Computed values

With one-shot HSE06 on r²SCAN+rVV10 orbitals and geometries, we obtain for a freestanding Hf$_{0.5}$Zr$_{0.5}$O$_{2}$ membrane with (101) faces and 8 cation layers, derived from the polar oIII polymorph (Pca2_1) (polarization along c, alternating Hf and Zr planes, 3 O replaced by NH per 37 Å² cell on each surface) (remark: not checked against measurements; the bare film is only metastable; it may have no barrier to the lower form; sensitive to the arrangement of H; only metastable) a change in ionisation energy from the bare film (from the bulk band edge, mean of both faces) of -0.84 eV.